SiH2(NMe2)2 adsorbed on hydroxylated monoclinic ZrO2(-111), with 4.5 bridging OH per nm², molecularly adsorbed at 0.75 per nm²
functional: r2SCAN+rVV10
remark: a bond of the surface opens
min. d(N–Zr), adsorbate N to surface Zr: 2.52 Å
min. d(H–Zr), adsorbate H to surface Zr: 1.98 Å
min. d(Si–O), adsorbate Si to surface O: 1.79 Å
largest-magnitude change in Si-H bond length on adsorption (signed): 0.211 Å
largest-magnitude change in Si-N bond length on adsorption (signed): 0.154 Å
largest-magnitude change in C-N bond length on adsorption (signed): 0.024 Å